Computed values

Ir(CH3NC(CH2)NCH3) adsorbed on Si-terminated IrSi(011) (axes b < a < c) was studied in rev-vdW-DF2, where its intra-adsorbate Ir–N bond length equals 2.11 Å.